First-principles data

- rock-salt TiN (Fm-3m): PBEsol mass density 5.522 g/cc, mean NN distance 2.103 Å, unit-cell parameter a 4.206 Å, avg. NN distance at the Ti site (6 neighbors) 2.103 Å; vs measured: density = 5.4 g/cm³ (cubic, 293 K), a = 4.244 Å